With transition-state theory on r2SCAN+rVV10, we obtain for the reaction Sb (adatom) + Ge (top layer) → Sb (top layer) + Ge (adatom) (an adatom's exchange into the top layer) on clean Si(001)-2×1 terminated by a monolayer of Ge (periodic surface cell, 2.36 nm²) (remark: not checked against measurements) a log10 of the rate constant of crossing the barrier in s⁻¹ (400 °C) of 5.9, a log10 of the rate constant of crossing the barrier in s⁻¹ (600 °C) of 7.5, a log10 of the rate constant of crossing the barrier in s⁻¹ (800 °C) of 8.5 and a log10 of the rate constant of crossing the barrier in s⁻¹ (1000 °C) of 9.2.

Calculations on the aqueous cleavage of the Si-O bond of Si(SiH3)3-OH (a cluster model of silicon) by HF2⁻ (associative attack at 1 molar etchant, with 3 more water molecules included explicitly) with r2SCAN-D4/SMD//B3LYP-D4 (remark: this method missed its lab check; the change with temperature is unreliable) yield a log10 of the Eyring rate per bond in s⁻¹ (80 °C, 1 mol/L of etchant) of 3.9.

Calculations on the reaction N-H* + Ru(PhEt)(Et-chd) → N-Ru(Et-chd)(PhEt·H)* (Ru(PhEt)(Et-chd) = (1-ethyl-1,4-cyclohexadiene)(ethylbenzene)ruthenium) at a full inhibitor layer of acetylacetone (enol) (bound by Hacac + NH2* → C5H7O2* + NH3; 3.4 per nm²), less one molecule per cell, on amorphous Si<sub>3</sub>N<sub>4</sub> with 4.3×10¹⁴ cm⁻² NH<sub>2</sub> and 4.3×10¹⁴ cm⁻² NH (surface cell area 1.16 nm², p = 10 Pa) with transition-state theory on r2SCAN+rVV10 (remark: not checked against measurements; a higher saddle may lie on the way; its edge-sharing tetrahedra may be unusually reactive; one patch of a glass that a learned potential made; the slab has a lower form; with estimated vibrations) yield a log10 of the prefactor of the reaction from the adsorbed state in s⁻¹ (250 °C) of 12.6 and a log10 of the rate constant of the reaction from the adsorbed state in s⁻¹ (250 °C) of -14.5.

With scalar-relativistic LDA, we obtain for an isolated pair of neutral Li and Rh atoms (lowest electronic state found, head-on collision, by centre-of-mass energy) (remark: not checked against measurements) a distance of closest approach (at 1 eV) of 1.389 Å, a distance of closest approach (at 3 eV) of 1.279 Å, a distance of closest approach (at 10 eV) of 1.106 Å, a distance of closest approach (at 30 eV) of 0.918 Å, a distance of closest approach (at 100 eV) of 0.692 Å and a distance of closest approach (at 300 eV) of 0.496 Å.

With transition-state theory on r2SCAN+rVV10, we obtain for the reaction HfCl4 → HfCl3* + Cl* at a full inhibitor layer of bis(dimethylamino)dimethylsilane (bound by SiMe2(NMe2)2 + H* → SiC4H12N* + C2H7N; 1.7 per nm²) on a-HfO<sub>2</sub> slab with 6.7 surface OH per nm² (surface cell area 1.19 nm², p = 10 Pa) (remark: not checked against measurements; includes a rearrangement of the surface; one patch of a glass that a learned potential made; the product can fall back, so it assumes a further step that takes 1 s; with estimated vibrations) a log10 of the net rate per site in s⁻¹, ignoring competing reactions (150 °C) of -10.8, a log10 of the net rate per site in s⁻¹, ignoring competing reactions (250 °C) of -8.5 and a log10 of the net rate per site in s⁻¹, ignoring competing reactions (350 °C) of -6.9.

Calculations on gaseous MoCp2⁻ (doublet, anion of: bis(cyclopentadienyl)molybdenum) with ωB97X-D3(BJ) yield a Hirshfeld charge on the Mo atom of 0.29 e, a Hirshfeld charge on each cyclopentadienyl ligand of -0.65 e, a Hirshfeld spin population on the Mo atom of 0.84 and a Hirshfeld spin population on each cyclopentadienyl ligand of 0.08.

Calculations on the reaction 3/2 Mo3Si(s) + MoF6(g) → 11/2 Mo(s) + 3/2 SiF4(g) with RPBE//rev-vdW-DF2 (remark: this method missed its lab check, putting depositions too far uphill) yield an electronic reaction energy of -3.94 eV, a reaction free energy with each gas at 1 bar (200 °C) of -4.26 eV, a reaction free energy with each gas at 1 bar (300 °C) of -4.34 eV and a reaction free energy with each gas at 1 bar (400 °C) of -4.40 eV.

Calculations on a vanadium-for-Si substitution in low quartz (SiO<sub>2</sub>) (charge 0, spin 1/2, about C2 symmetry, nucleus: V with 4 O at 1.76 to 1.77 Å, part of the defect and with the most spin) with r2SCAN on HSE06 geometries yield a net spin on the atom (in its Voronoi cell) of 0.918 electrons.

With HSE06 (partly with r2SCAN force constants) + T-matrix and Boltzmann transport, we obtain for B on Ga's site in zinc-blende GaAs (F-43m) (neutral, 1e20 defects/cm³) (remark: the same calculation in r2SCAN missed its lab check) a lattice thermal conductivity at 200 K of 47.9 W/(m K), a lattice thermal conductivity at 400 K of 25.3 W/(m K) and a lattice thermal conductivity at 600 K of 17.1 W/(m K).

With DFT (r2SCAN), we obtain for interfacial Co in the Ru(0001)/Ti(0001) coincidence cell (substituting on the most compressed Ru site, one solute atom per 1.01 nm², matched at 16:13 surface cells, rotated by 13.9°, Ti strained by 2.2% and 2.2%) (remark: not checked against measurements; an idealized interface, with no sites tried inside the Ti) a segregation energy from a substitutional site in bulk Ru (negative if bound) of -0.18 eV.

Calculations on R3m-phase InGaZnO<sub>4</sub> doped on the Zn site at Ti/(Ti + Zn) = 11.1 at.% (1.4×10²¹ Ti atoms/cm³) (crystal with separate Ga and Zn layers, neutral dopants in a periodic supercell, undoped r2SCAN lattice parameters, without SOC) with TASK on r2SCAN geometries (remark: not checked against measurements) yield a shift of the valence band edge on doping (aligned at the host's cores) of -0.176 eV, a spectral weight kept by the valence band edge of 74 %, a share of the valence band edge on Ti of 0.6 %, a spin splitting of the valence band edge (minority minus majority) of 0.004 eV, a shift of the conduction band edge on doping (aligned at the host's cores) of -0.033 eV and a spectral weight kept by the conduction band edge of 98 %.

Calculations on Y-substituted polar orthorhombic Hf<sub>0.5</sub>Zr<sub>0.5</sub>O<sub>2</sub> with Y on 6.25% of cation sites and 1.56% of the O sites vacant to compensate it ((111) film, +1% biaxial strain, one Hf<sub>15</sub>Zr<sub>15</sub>Y<sub>2</sub>O<sub>63</sub> SQS) with r2SCAN+rVV10 yield an effective coordination number of O of 3.4 and a mean bond length of O of 2.146 Å.

Calculations on an O atom (bonded to 2 In and 2 Zn at 1.87 to 2.22 Å) in amorphous phase of InGaZnO<sub>4</sub> (270 K/ps quench) (pristine, quenched model 3) with r2SCAN with semicore states (remark: such values missed their lab check; a learned potential made the glass) yield a quadrupole coupling C_Q of ¹⁷O of -1.77 MHz.

With RPBE//rev-vdW-DF2, we obtain for the reaction Al(CH3)3* → Al(CH3)2* + CH3* on Al/Ni-terminated NiAl(110) precovered with 4.3 CO per nm² (0.94 nm² cell) (remark: the reactant is unbound in this method, so this means little) an activation barrier from the adsorbed reactant of 0.18 eV.

With transition-state theory on optB88-vdW//r2SCAN+rVV10, we obtain for HfCl4 adsorbed on θ-TaN(0001), with a full layer of NH in the places of the next N (0.89 nm² cell, gas at 10 Pa) (remark: not checked against measurements; its electronic state is in doubt) a log10 of the equilibrium fractional coverage by the intact molecule, ignoring reactions (250 °C) of -2.2.

With r2SCAN molecular dynamics, we obtain for the recoil ejection of H from the surface of (100)-oriented Si slab with a 2×1 reconstruction and every dimer atom singly terminated by H (1.18 nm² slab at 0 K, outermost H with 1 bond to substrate Si, launched at 3.724 eV along the outward normal, single run) a force pulling the H back (at 2.13 fs) of 2.88 eV/Å, a force pulling the H back (at 4.9 fs) of 2.36 eV/Å, a force pulling the H back (at 9.02 fs) of 0.81 eV/Å and a force pulling the H back (at 14.83 fs) of 0.34 eV/Å.

Calculations on surface decomposition of SiBrCl<sub>2</sub>* to SiCl<sub>2</sub>* + Br* on the Si termination of Mo<sub>5</sub>Si<sub>3</sub>(110) with RPBE//rev-vdW-DF2 yield an activation barrier from the adsorbed reactant of 0.08 eV.

Calculations on the initial complex of NbI<sub>5</sub> with BH<sub>3</sub> on the gas-phase ligand-exchange pathway to NbHI<sub>4</sub> + BH<sub>2</sub>I (in the singlet electronic state) with ωB97X-D3(BJ) yield a Nb-I distance (bond that the reaction breaks) of 2.72 Å, a Nb-I Mayer bond order (bond that the reaction breaks) of 1.03, a B-H distance (bond that the reaction breaks) of 1.20 Å, a B-H Mayer bond order (bond that the reaction breaks) of 0.97, a Nb-H distance (bond that the reaction forms) of 3.72 Å and a Nb-H Mayer bond order (bond that the reaction forms) of 0.00.

With PBE0-D3(BJ), we obtain for gaseous SnMe2 a Sn-C distance (centre to ligand) of 2.190 Å, an intrinsic atomic orbital charge on the central Sn of 0.64 e and a Bader charge on the central Sn of 0.89 e.

With r2SCAN+rVV10 with PBEsol's Born charges and ε∞, we obtain for (La, Al) co-substituted perovskite SrTiO<sub>3</sub> (1 La on Sr sites and 1 Al on Ti sites per 4 formula units) (lowest arrangement found, (001) film clamped to the lattice of LaNiO3, space group P2, pseudocubic axes a ≤ b, single domain at 0 K and fixed strain) (remark: this method missed its lab check; for one orientation of the dopants; r2SCAN+rVV10 missed a lab check of how strain shifts anatase's soft mode; omits the quantum motion that keeps real SrTiO3 non-polar) a polarization induced by 1 MV/cm (normal to the film, in the softer sense) of 6.34 μC/cm² and an energy density stored at 1 MV/cm (normal to the film, in the softer sense) of 3.11 J/cm³.

With LDA on rescaled PBEsol geometries, we obtain for Ag (110) (Fm-3m, cubic) (without surface reconstruction) (remark: not checked against measurements) a work function of 4.58 eV. In experiments on the (110) surface of Ag (Fm-3m), the work function is 4.5 eV (single crystal, (110) face).

With rev-vdW-DF2, we obtain for B in place of one Al atom 4.3 Å below the Al/Rh-terminated RhAl(110) surface a height of B above the clean surface's top atoms of -3.95 Å, a displacement of B from the lattice site of 0.55 Å, a distance from B to the nearest Rh of 2.16 Å, a distance from B to the nearest Al of 2.51 Å, a Bader charge of B of 0.09 e and a largest displacement of a host atom of 0.14 Å.

With DFT (r2SCAN), we obtain for polar orthorhombic (Pca21) HfO2 with Er on 6.25% of the cation sites and compensating vacancies on 1.56% of the O sites (stress-free, one quasi-random Hf30Er2O63 cell) (remark: not checked against measurements) a lattice constant a of 5.260 Å, a lattice constant b of 5.044 Å and a lattice constant c of 5.087 Å.

With RPBE//rev-vdW-DF2, we obtain for BI<sub>3</sub>(ads) on Mo(321) (remark: the same calculation in rev-vdW-DF2 missed its lab check on binding energies; an adsorbate has partly split; some starts fell apart, so it may be short-lived) a harmonic free energy of adsorption at 10 Pa (200 °C) of 0.47 eV, a harmonic free energy of adsorption at 10 Pa (300 °C) of 0.71 eV and a harmonic free energy of adsorption at 10 Pa (400 °C) of 0.95 eV.